Calculated properties

- monoclinic PdPt$_{2}$NiSi$_{4}$ (Pm, monoclinic), +4.5% [001]/[100] shear strain: r²SCAN avg. NN distance r$_{NN}$ 2.347 Å, distance from palladium to the closest atom in its first coordination shell 2.311 Å, longest Pd bond length in the first coordination shell 2.870 Å
- rhombohedral KO$_{3}$Br (R3m, rhombohedral), +4.5% [0001]/[11$\bar{2}$0] shear strain: GGA-PBEsol avg. NN distance r$_{NN}$ 1.910 Å, distance from potassium to the closest atom in its first coordination shell 2.820 Å, longest K bond length in the first coordination shell 3.105 Å
- monoclinic Hf$_{3}$Si$_{3}$N$_{8}$ (Pm, monoclinic), in the unit cell of Ge$_{3}$Si$_{3}$N$_{8}$: GGA-PBE avg. NN distance r$_{NN}$ 1.778 Å, average distance from the Hf site to its 4 nearest neighbors 2.001 Å
- rhombohedral ordered Hg$_{0.5}$Cd$_{0.5}$Se$_{0.5}$Te$_{0.5}$ (R3m, rhombohedral), in the unit cell of HgZnSeTe: GGA-PBE avg. NN distance r$_{NN}$ 2.660 Å, average distance from the Cd site to its 4 nearest neighbors 2.673 Å
- WMoS4, sheet, -0.5% biaxial strain in its plane: GGA-PBE avg. NN distance r$_{NN}$ 2.411 Å, vertical distance between the top and bottom atoms 3.146 Å, distance from sulfur to the closest atom in its first coordination shell 2.409 Å, longest S bond length in the first coordination shell 2.416 Å
- BaAl2HfO6 (R3), on the lattice of BaFe2HfO6: GGA-PBE avg. NN distance r$_{NN}$ 1.970 Å, average distance from the Al site to its first coordination shell 2.005 Å
- tetragonal CoFe (P4/mmm, tetragonal), in the unit cell of CoPt: GGA-PBEsol avg. NN distance r$_{NN}$ 2.629 Å, average distance from the Fe site to its 12 nearest neighbors 2.639 Å
- CaTiO3 (Pm-3m), on the lattice of CaZrO3: r²SCAN avg. NN distance r$_{NN}$ 2.228 Å, average distance from the Ti site to its 6 nearest neighbors 2.057 Å
- cubic Si$_{5}$C$_{3}$ (P$\bar{4}$3m, cubic), biaxially strained by +3% in the (001) plane, cell otherwise fixed: GGA-PBE avg. NN distance r$_{NN}$ 2.039 Å, distance from carbon to the closest atom in its first coordination shell 2.011 Å, longest C bond length in the first coordination shell 2.018 Å
- trigonal In$_{3}$NAsSb (P3m1, trigonal), biaxially strained by +1.6% in the (0001) plane, cell otherwise fixed: GGA-PBEsol avg. NN distance r$_{NN}$ 2.463 Å, distance from antimony to the closest atom in its first coordination shell 2.744 Å, longest Sb bond length in the first coordination shell 2.919 Å
- hexagonal MnMoCN (P$\bar{6}$m2, hexagonal), +2.25% [0001]/[1$\bar{1}$00] shear strain: GGA-PBEsol avg. NN distance r$_{NN}$ 2.051 Å, distance from nitrogen to the closest atom in its first coordination shell 2.055 Å, longest N bond length in the first coordination shell 2.142 Å
- orthorhombic Ga$_{3}$As$_{2}$Sb (Imm2, orthorhombic), biaxially strained by -3% in the (100) plane, cell otherwise fixed: GGA-PBEsol avg. NN distance r$_{NN}$ 2.436 Å, distance from antimony to the closest atom in its first coordination shell 2.564 Å, longest Sb bond length in the first coordination shell 2.577 Å